Computed values

When Pd2HfMg [Cmmm, #65] is calculated with optB86b-vdW, the density of states within about 0.4 eV of the Fermi level is 0.600 states/eV per atom. When the V_{Mg} (q = 0) defect (8-fold site) in AgY5Mg4 [P4/mmm, #123] (periodic cell with 40 atoms) is calculated with HSE06, the density of states within about 0.4 eV of the Fermi level is 0.805 states/eV per atom. When S substituting for O (next to 2 Ta) in Ba2FeTaO6 [P4/mmm] (1 in 24) is calculated with AM05 (remark: not the ground state), the density of states within about 0.4 eV of the Fermi level is 0.203 states/eV per atom, the spin polarisation near the Fermi level is -48.98 % and the largest spin moment on one atom is 3.567 μB. We ran optB86b-vdW on MoW3NbC5 [P3m1, #156] and found that its density of states within about 0.4 eV of the Fermi level is 0.311 states/eV per atom. When CdLiRb2F6 [Fm-3m, #225] is calculated with r2SCAN, the density of states within about 0.4 eV of the Fermi level is 0.520 states/eV per atom. When the Cu_{Al} (q = 0) defect (site 2 of 4) in Al8AgCuRh2 [P-1, #2] (periodic cell with 24 atoms) is calculated with r2SCAN+D3(BJ)-ATM, the density of states within about 0.4 eV of the Fermi level is 0.227 states/eV per atom. When Hf2Zr2VN5 [R-3m] is calculated with PBEsol (remark: not the ground state; doubtful), the density of states within about 0.4 eV of the Fermi level is 0.458 states/eV per atom. We ran r2SCAN+rVV10 on the Cu_{Pt} defect in C15 Laves phase Pt2Ba (1-in-16 replacement) and found that its density of states within about 0.4 eV of the Fermi level is 0.428 states/eV per atom.